DFT results

compound & space group & system & functional & remark & result \\
\hline
initially bare Si0.5Ge0.5(100), with buckled dimers (p(2×2)), after adsorbing 1.6 F per nm² & - & 1.23 nm² surface cell & r2SCAN+rVV10 & from a provisional projection; one random arrangement of the alloy & mean F-Si ICOHP (added F bonded to 1 Si) -7.99 eV; mean F-Si bond order ICOBI (added F bonded to 1 Si) 0.66 \\
the gas-phase reaction Pt(MeCp)Me3 + H2 → Pt(MeCp)HMe2 + CH4 & - & - & CCSD(T)//PBE0-D3(BJ) & not checked against measurements; oxidative addition wasn't searched & activation enthalpy at 298 K (one step, from separated reactants) 186.2 kJ/mol \\
amorphous In-Ga-Zn oxide (In:Ga:Zn = 2:2:1) & - & Ga atom (bonded to 4 O; 3.55 Å from the defect) at interstitial H (charge -1; as a hydroxyl; nearest metals Zn at 2.6 Å, In at 2.7 Å, In at 2.8 Å, In at 3.0 Å and Ga at 3.2 Å) & HSE06 on r2SCAN geometries & such values missed their lab check; a learned potential made the glass; metals trap two of the electrons, and in HSE06 such forms are almost never as stable as charge +1; includes a lasting rearrangement of the glass & quadrupole coupling C_Q of ⁷¹Ga 18.2 MHz \\
CHOH(a) → HCO(a) + H(a) on the Cu(111) facet & - & - & RPBE//rev-vdW-DF2 & - & activation barrier from the adsorbed reactant 0.67 eV \\
Ni2Al3 & P-3m1 & Al on Ni's site paired with one Ni vacancy & PBEsol + transition-state theory with r2SCAN vibrations & the same calculation in r2SCAN missed its lab check on diffusion in compounds; a lower path may exist & log10 of the defect's own diffusion coefficient in cm²/s at 300 °C (in the basal plane) -21.2 \\
an isolated pair of neutral N and Se atoms & - & lowest electronic state found, relative to the separate atoms & scalar-relativistic PBE0 & not checked against measurements & interaction energy (0.125 Å apart) 11202.5 eV; interaction energy (0.15 Å apart) 8060.8 eV; interaction energy (0.2 Å apart) 4610.5 eV; interaction energy (0.25 Å apart) 2936.7 eV; interaction energy (0.3 Å apart) 1999.4 eV; interaction energy (0.35 Å apart) 1367.5 eV \\
gallium arsenide & F-43m & stretched along [100] with all other stress components relaxed to a constant 4 GPa hydrostatic pressure, stress and strain in excess of their hydrostatic values & r²SCAN & - & shortest Ga-As distance (among the unstrained crystal's neighbours, at the highest stress) 2.58 Å; longest Ga-As distance (among the unstrained crystal's neighbours, at the highest stress) 2.58 Å \\
bare (0001) face of ruthenium & - & reaction TiI4 → TiI3* + I*, 1.01 nm² supercell & r2SCAN+rVV10 & this method missed its lab check on barriers; a lower path may exist & transition-state energy (relative to the separated reactants) -6.28 eV \\
the gas-phase dissociative electron attachment e⁻ + c-C4H7F → C4H6F⁻ (SMILES F[C]1CCC1) + H & - & parent molecule: fluorocyclobutane & CCSD(T)//ωB97X-D3(BJ) & not checked against measurements & thermochemical threshold energy at 0 K 3.84 eV \\
adsorbate-free Ir (111) facet & - & surface Ir atom (bonded to 9 Ir, and to Zn of the adsorbate; level with the adsorbate-free surface's top heavy atom; one of 3 alike) beside the adsorbed product of the step ZnEt* → Zn* + Et* (earlier: ZnEt2 dissociates at its bond to Et), surface concentration Γ = 0.98 nm⁻² & r2SCAN+rVV10 & the product may have lower forms & shortest bond length Ir-Ir 2.66 Å; longest bond length Ir-Ir 2.80 Å; bond length Ir-Zn (to the adsorbate) 2.53 Å \\
bare Mo(110) & - & surface Mo atom (bonded to 10 Mo, and to C of the adsorbate; 0.1 Å above the adsorbate-free surface's top heavy atom; one of 2 alike) beside reacted tricarbonyl(2,3-dimethylbutadiene)ruthenium (split into C8H10O2Ru (on Mo) and CO (on Mo)), coverage 0.89 per nm² & r2SCAN ΔSCF on r2SCAN+rVV10 geometries & its lab check passed, but had no case like this; other products may be lower & core-level Mo 3d5/2 binding energy (from the Fermi level, calibrated to one measured line) 227.71 eV; core-level Mo 3d5/2 binding-energy shift (relative to the substrate's own line) -0.18 eV; initial-state part of the Mo 3d5/2 shift (relative to the substrate's own line) -0.14 eV; final-state (screening) part of the Mo 3d5/2 shift (relative to the substrate's own line) -0.04 eV \\
silver (100) surface, bare before adsorption, with 0.8 × 10¹⁴ Br atoms/cm² adsorbed & - & removal of one surface atom as Ag(g), 1.33 nm² surface cell & rev-vdW-DF2//r2SCAN+rVV10 & not checked against measurements; an upper bound & removal energy (at the easiest site found, with any ligands taken from the surface) 3.12 eV \\
surface-bound CH$_3$C(O)CHC(CH$_2$)O on silicon-terminated CoSi$_2$(111) & - & - & r2SCAN+rVV10//rev-vdW-DF2 & the same calculation in rev-vdW-DF2 missed its lab check & formation energy (against CH4(g), H2O(g) and H2(g)) 4.84 eV \\
a-InGaZnO (In:Ga:Zn = 2:3:1) & - & Ga atom (bonded to 4 O; 2.38 Å from the defect) at interstitial H (charge -1; as a hydroxyl; nearest metals Ga at 2.4 Å, In at 2.6 Å, Ga at 2.6 Å, In at 3.0 Å and Zn at 3.1 Å) & r²SCAN & not checked against measurements; a learned potential made the glass; metals trap two of the electrons, and in HSE06 such forms are almost never as stable as charge +1; without the cell's charged background, about 0.2 eV higher per unit of positive charge; with the core hole its sign may differ & initial-state Ga 1s binding-energy shift (relative to its element's mean in the defect-free film) 0.12 eV; initial-state Ga 1s binding-energy shift (relative to the same atom without the defect) 0.26 eV \\
CHF$_2$CH$_2$CF$_2$⁺ formation from gas-phase CF$_3$CH$_2$CHF$_2$ (e⁻ + CF$_3$CH$_2$CHF$_2$ → CHF$_2$CH$_2$CF$_2$⁺ + F + 2e⁻) & - & parent molecule: 1,1,1,3,3-pentafluoropropane & B2GP-PLYP-D3(BJ)//ωB97X-D3(BJ) & this method's mean absolute error is over its lab check's limit & thermochemical threshold energy at 0 K 13.29 eV \\
a (110) superlattice of rutile TiO2 and GeO2 & - & 3 and 1 cation planes in turn, stress-free, space group Pmmm, the ideal rutile cell's axes a ≤ b & PBEsol on r2SCAN+rVV10 geometries & not checked against measurements & mean Born effective charge of Ti along a 5.84 e; mean Born effective charge of Ti along b 5.84 e; mean Born effective charge of Ti along c 7.65 e; mean Born effective charge of Ge along a 5.02 e; mean Born effective charge of Ge along b 5.02 e; mean Born effective charge of Ge along c 4.48 e \\
scandium trialuminide & Pm-3m & $\mathrm{Fe_{Sc}}$ & GGA-PBEsol & not checked against measurements & formation energy relative to that of Fe's most stable site (extreme Al-rich limit, where a native defect costs no energy) 0.00 eV; formation energy relative to that of Fe's most stable site (extreme Sc-rich limit, where a native defect costs no energy) 2.70 eV; formation energy relative to that of Fe's most stable site (chemical potentials midway between their two extremes) 1.01 eV \\
surface reaction SiH$_4$(ads) + Cl(ads) → SiH$_3$(ads) + HCl(ads) on Rh(111) bearing 4.0 preadsorbed Cl per nm² & - & surface cell area 1.01 nm² & harmonic transition-state theory on RPBE//rev-vdW-DF2 & an adsorbed state may be short-lived; it may split as it lands; the saddle has no imaginary mode on a rigid slab; a lower path, on which other bonds change too, may exist; DFT didn't follow the whole path & log10 of the forward rate constant in s⁻¹ (200 °C, per site at unit coverages) 10.5; log10 of the forward rate constant in s⁻¹ (300 °C, per site at unit coverages) 10.8; log10 of the forward rate constant in s⁻¹ (400 °C, per site at unit coverages) 11.0 \\
Bi2Ta3S6 & P63/mcm & r2SCAN structure & r2SCAN with spin–orbit coupling & - & mean Fermi velocity 3.55 ×10⁵ m/s \\
free-standing (001) slab of tetragonal (P42/nmc) Hf$_{0.5}$Zr$_{0.5}$O$_2$ with 6 cation layers & - & 1 peroxo-type O adatom(s) per 26 Å² surface cell on each side, layer-by-layer Hf/Zr ordering, indices of the 3.6 × 3.6 × 5.2 Å bulk cell & PBEsol on r2SCAN+rVV10 geometries & not checked against measurements & surface energy (mean of both faces, relative to the crystal and free O2 at 0 K) 1.33 J/m2; energy relative to the bulk monoclinic (P21/c) phase and free O2 at 0 K 462.4 meV per cation; energy of the crystal that it was cut from relative to the bulk monoclinic (P21/c) phase 106.7 meV per cation; energy change from the bare film (per O added as a peroxide, taking up O2, negative if favorable) -0.097 eV; magnitude of the difference between its faces' vacuum levels 0.00 eV \\
gaseous Nb(NtBu)F3 & - & name: (tert-butylimido)trifluoroniobium & ωB97X-D3(BJ) & - & zero-point energy 3.647 eV \\
Ni2NbSn & Fm-3m & r2SCAN structure & r2SCAN with spin–orbit coupling & the lattice has imaginary phonons at 295 K in one or more functionals & ballistic conductance per area (across the (001) plane) 0.615 ×10¹⁵ S/m²; ballistic conductance per area (across the (110) plane) 0.624 ×10¹⁵ S/m²; ballistic conductance per area (across the (111) plane) 0.653 ×10¹⁵ S/m² \\
gaseous RhI3 & - & name: rhodium triiodide & r2SCAN-D4//ωB97X-D3(BJ) & a ground state's spin is unsure & electronic energy of the triplet relative to the singlet -0.04 eV \\
α-alumina & R-3c & $\mathrm{P_{Al}}$, charge +1, spin 1/2, about C3 symmetry, nucleus: Al with 6 O at 1.84 to 1.96 Å, 3.17 Å from the atom with the most spin, mean of 3 alike & HSE & this charge is never the stable one; the isotropic part lacks core polarization & principal ²⁷Al hyperfine value (smallest in size) 2.83 MHz; principal ²⁷Al hyperfine value (middle in size) 3.14 MHz; principal ²⁷Al hyperfine value (largest in size) 4.75 MHz \\
hydroxylated m-HfO$_2$(-111) with terminal and bridging OH coverages of 2.3 and 2.3 nm⁻² & - & Hf atom (in C10H10ClHf; bonded to 10 C and Cl, and to O of the surface) of the adsorbed product of the step O-H* + HfCp2Cl2 → O-Hf(C5H5)2Cl* + HCl, surface concentration Γ = 0.76 nm⁻² & r2SCAN ΔSCF on r2SCAN+rVV10 geometries & its lab check passed, but had no case like this; its calibration, in a metal, may not carry over; the product may have lower forms; less sure for a transition metal in a compound & core-level Hf 4f7/2 binding energy (from the vacuum level of the adsorbate-free surface, calibrated to one measured line) 21.43 eV \\
addition reaction RuO$_4$ + H$_2$ → RuO$_2$(OH)$_2$ in the gas phase & - & - & ωB97X-D3(BJ) & - & reaction entropy at 298 K and 1 bar -90.8 J/(mol K); zero-point contribution to the reaction enthalpy 31.2 kJ/mol \\
gas-phase dissociative ionization e⁻ + LaCl3(OMe2) → LaCl3⁺ + Me2O + 2 e⁻ & - & - & ωB97M-V//ωB97X-D3(BJ) & not checked against measurements & thermochemical threshold energy at 0 K 11.33 eV \\
gas-phase reaction of Ru(C$_6$H$_6$) with NH$_3$ giving the oxidative-addition product RuH(C$_6$H$_6$)(NH$_2$) & - & - & transition-state theory with Eckart tunneling on PBE0-D3(BJ)//ωB97X-D3(BJ) (ωB97X-V for some structures) & the same calculation in ωB97M-V missed its lab check on rates; needs a change of spin, so may be far slower; may be far slower at low pressure & log10 of the rate constant in cm³ molecule⁻¹ s⁻¹ (100 °C, triplet path, high-pressure limit) -13.4; log10 of the rate constant in cm³ molecule⁻¹ s⁻¹ (200 °C, triplet path, high-pressure limit) -13.2; log10 of the rate constant in cm³ molecule⁻¹ s⁻¹ (300 °C, triplet path, high-pressure limit) -13.0; log10 of the rate constant in cm³ molecule⁻¹ s⁻¹ (400 °C, triplet path, high-pressure limit) -12.8 \\
gaseous Zr(NMe2)3(NEt2) & - & - & PBE0-D3(BJ) & - & dipole moment 0.30 D; HOMO energy -5.62 eV; computed HOMO-LUMO gap 5.35 eV; zero-point energy 1001.7 kJ/mol; standard entropy at 298 K 673 J/(mol K); harmonic wavenumber of the strongest infrared band 2957 cm-1 \\
a-InGaZnO$_4$ obtained at a quenching rate of 270 K ps⁻¹ & - & In atom (neighbours O at 2.02, 2.09, 2.13, 2.24, 2.30 and 2.46 Å; nearest metal Ga at 2.98 Å; 3.12 Å from the defect) at interstitial H (charge 0; as H on metal; nearest metals Zn at 1.8 Å, Ga at 2.0 Å, Zn at 2.7 Å, In at 3.1 Å and Ga at 3.1 Å) & r²SCAN & a learned potential made the glass; the structure isn't a minimum in HSE06; this method's Ga and In couplings were 30 to 70% too small in two measured radicals; the isotropic part lacks core polarization; this form is never the stable one in HSE06 & isotropic ¹¹⁵In hyperfine coupling -29.2 MHz; principal ¹¹⁵In hyperfine value (smallest in size) -28.6 MHz; principal ¹¹⁵In hyperfine value (middle in size) -28.9 MHz; principal ¹¹⁵In hyperfine value (largest in size) -30.1 MHz \\
a-InGaZnO (In:Ga:Zn = 3:1:1) & - & In atom (bonded to 5 O; 2.63 Å from the defect) at an O vacancy (charge +2; the missing O was bonded to 2 In and 1 Zn; nearest metals In at 2.6 Å, In at 2.6 Å, Zn at 2.9 Å, Ga at 3.1 Å and In at 3.5 Å) & r²SCAN & not checked against measurements; a learned potential made the glass; includes a lasting rearrangement of the glass; without the cell's charged background, about 0.2 eV higher per unit of positive charge; with the core hole its sign may differ & initial-state In 1s binding-energy shift (relative to its element's mean in the defect-free film) -0.12 eV; initial-state In 1s binding-energy shift (relative to the same atom without the defect) 0.26 eV \\
otherwise H-covered Si(001)-2×1 & - & reaction PH3(g) → PH2* + H* (dissociative adsorption) at neighbouring atoms of two dimers in one row (bare Si and bare Si), 2.36 nm² cell & r2SCAN+rVV10 & this method missed its lab check on barriers & activation barrier (from the adsorbed state) 0.05 eV; transition-state energy (relative to the separated reactants) -0.91 eV; reverse barrier 1.67 eV \\